Computed values

C8H11Cl2O2PPd in P-1; r2SCAN with spin–orbit coupling; magnitude of the valence-band spin splitting 0.00 meV; α (VB spin splitting) 0.00 eV Å; SOC-induced conduction-band spin splitting 0.00 meV; linear spin-splitting coefficient of the conduction band 0.00 eV Å
LaNiAgSi2 in P4/nmm; r2SCAN; resistivity–mean free path product along the worst axis 39.9 ×10⁻¹⁶ Ω m²
Tl3Sn2TaS6 in C2/m; r2SCAN+rVV10 shifted to the HSE06 gap; calculated energy difference ΔE (absorption onset minus band gap) 0.19 eV; E_onset (direct absorption, α = 10/μm) 1.35 eV; 589 nm absorption coefficient due to k-conserving transitions 30 per μm; limiting efficiency of a 0.5-micrometre-thick solar cell based on the direct absorption spectrum 24.8 %
Na2MgThS4 in P2/m; r2SCAN; average electron effective mass 1.00 m_e
Y3Cu2Ag3 in P-62m; r2SCAN; ħω_p (intraband, unscreened) 3.33 eV; lowest principal unscreened plasma frequency 3.14 eV; lowest plasmon frequency 11.45 eV; negative of the ratio of the real to the imaginary part of the permittivity at 633 nm 0.38; solar absorptivity of the opaque material 36 %; visible light transmission (VLT) through a 10 nm film 38 %
Ag4BiP10 in R3m; r2SCAN (remark: metallic, and in good metals electrons carry most of the heat); B/G 2.37; longitudinal sound velocity 4.31 km/s; shear wave velocity 2.24 km/s; average sound velocity 2.51 km/s; Debye temperature (ΘD) 271 K; minimum lattice thermal conductivity 0.64 W/m·K
Rh4Ir5Pt in C2/m; r2SCAN; real permittivity ε′ at 633 nm -30; imaginary part of the relative permittivity at 633 nm 35
Y3Ag8 in C2/m; r2SCAN; ħω_p (intraband, unscreened) 3.86 eV; lowest principal unscreened plasma frequency 3.01 eV; lowest plasmon frequency 10.19 eV; negative of the ratio of the real to the imaginary part of the permittivity at 633 nm 0.37; solar absorptivity of the opaque material 39 %; visible light transmission (VLT) through a 10 nm film 35 %
Hf2Ni2Cu in P4/mbm; r2SCAN; reflectivity (450 nm) 47 %; reflectivity (550 nm) 54 %; reflectivity (633 nm) 56 %; reflectivity (650 nm) 56 %
RbCr3Te5 in C2/m; r2SCAN+rVV10; atomic volume 28.1 Å³ per atom
SrMgZn2 in Pnma; r2SCAN; modulus of elasticity in shear 17.8 GPa; modulus of elasticity 46.2 GPa; Poisson ratio (ν) 0.30; density 4.07 g/cm³; bulk modulus under hydrostatic loading 37.6 GPa; universal anisotropy 0.61
NiCoTe4 in P2/m; r2SCAN+rVV10; Ni 3d PDOS per atom integrated over occupied states 8.8; occupied Ni 3d band center relative to the Fermi level -2.54 eV; Co 3d PDOS per atom integrated over occupied states 8.0; occupied Co 3d band center relative to the Fermi level -1.77 eV; Te 5s PDOS per atom integrated over occupied states 1.9; occupied Te 5s band center relative to the Fermi level -11.68 eV
Ra2NbVO6 in I4/mmm; r2SCAN+U; atomic volume 13.8 Å³ per atom
C8H9N3 in P21/c; r2SCAN+rVV10; average electron effective mass 3.90 m_e
PtRuO4 in Cmmm; r2SCAN; magnitude of the Ru spin magnetic moment with spin-orbit coupling 0.92 μ_B
Ti5Si3B in P6_3/mcm; r2SCAN; real permittivity ε′ at 633 nm 5.9; imaginary part of the relative permittivity at 633 nm 21
Ru4Rh5 in I4/mmm; r2SCAN; Ru 4d PDOS per atom integrated over occupied states 7.1; occupied Ru 4d band center relative to the Fermi level -3.22 eV; Rh 4d PDOS per atom integrated over occupied states 8.1; occupied Rh 4d band center relative to the Fermi level -3.11 eV
Mg6IrZn12 in R-3; r2SCAN; atomic volume 16.4 Å³ per atom
K2Tl2IrO6 in C2/m; r2SCAN; C11 154 GPa; C12 65.2 GPa; C13 28.9 GPa; C22 163 GPa; C23 23.5 GPa; C33 85.9 GPa
Cs4SrCa3Br12 in Im-3m; r2SCAN+rVV10 shifted to the HSE06 gap; E_onset (direct absorption, α = 10/μm) 6.31 eV; 589 nm absorption coefficient due to k-conserving transitions 0.00 per μm; limiting efficiency of a 0.5-micrometre-thick solar cell based on the direct absorption spectrum 0.0 %
CrTa2O5N in Pc; HSE06; calculated band-gap energy 3.40 eV
Mg5IrAg in P4/mmm; r2SCAN; EFG Vzz (Ag) 8.43 ×10²¹ V/m²; ηQ(Ag) 0.00
Sc6Pd5Zn in Cmmm; r2SCAN; Sc 3d PDOS per atom integrated over occupied states 1.8; occupied Sc 3d band center relative to the Fermi level -2.27 eV; Pd 4d PDOS per atom integrated over occupied states 9.3; occupied Pd 4d band center relative to the Fermi level -3.69 eV; Zn 3d PDOS per atom integrated over occupied states 9.9; occupied Zn 3d band center relative to the Fermi level -7.45 eV
CaLaZn4 in F-43m; r2SCAN; real permittivity ε′ at 633 nm -10; imaginary part of the relative permittivity at 633 nm 18